Simulation summary

r²SCAN predicts that Ni₂Ge₃Si [Aem2] (at 6 GPa) has an a-axis length of 5.588 Å, a lattice constant b of 10.57 Å, a length of lattice vector c of 5.583 Å, a ρ_calc of 7.318 g/cm3, an average nearest-neighbor distance of 2.407 Å and a shortest bond length from Ge to its first coordination sphere of 2.406 Å.
r²SCAN gives Ti₄InAs₃ [P6₃/mmc] (+2% equibiaxial strain in (11-20)) an a-axis length of 3.634 Å, a length of lattice vector c of 26.75 Å, a ρ_calc of 5.874 g/cm3, an average nearest-neighbor distance of 2.593 Å, a shortest bond length from In to its first coordination sphere of 3.006 Å and a distance from In to its farthest first-shell neighbor of 3.027 Å.
r²SCAN predicts that Mn₂PtNiN [P4/mmm] (at 10 GPa) has an a-axis length of 3.917 Å, a length of lattice vector c of 3.725 Å, a ρ_calc of 10.97 g/cm3, an average nearest-neighbor distance of 2.069 Å and an average distance from the Mn site to its 2 nearest neighbors of 1.958 Å.
HSE06+D3 predicts that GaSF [P3m1] (at 1 GPa) has an a-axis length of 3.628 Å, a length of lattice vector c of 4.983 Å, a ρ_calc of 3.532 g/cm3, an average nearest-neighbor distance of 1.934 Å and a (V − V_0)/V_0 of -3.118 %.
r²SCAN predicts that L12 FePd₃ (at 5 GPa) has an a-axis length of 3.828 Å, a ρ_calc of 11.11 g/cm3, an average nearest-neighbor distance of 2.707 Å, a shortest bond length from Pd to its first coordination sphere of 2.707 Å, a distance from Pd to its farthest first-shell neighbor of 2.707 Å and a (V − V_0)/V_0 of -2.473 %. In experiments on FePd3 (L1_2, Pm-3m) at ambient pressure, a = 3.848 Å.
HSE06 predicts that In2F3 [C2/m] (+1.5% biaxial strain in the (001) plane) has an a-axis length of 15.92 Å, a lattice constant b of 4.377 Å, a length of lattice vector c of 5.916 Å, a ρ_calc of 5.024 g/cm3, an average nearest-neighbor distance of 2.222 Å and a shortest bond length from F to its first coordination sphere of 2.138 Å.
r²SCAN gives Ba₂FePtO₆ [Fm-3m] an a-axis length of 8.050 Å, a ρ_calc of 7.913 g/cm3, an average nearest-neighbor distance of 2.177 Å, a shortest bond length from O to its first coordination sphere of 2.008 Å and a distance from O to its farthest first-shell neighbor of 2.017 Å.
r²SCAN gives Ta₂Co₂Al [P4/mbm] (+1.5% equibiaxial strain in (001)) an a-axis length of 6.925 Å, a length of lattice vector c of 3.008 Å, a ρ_calc of 11.67 g/cm3, an average nearest-neighbor distance of 2.525 Å, a shortest bond length from Co to its first coordination sphere of 2.475 Å and a distance from Co to its farthest first-shell neighbor of 2.724 Å.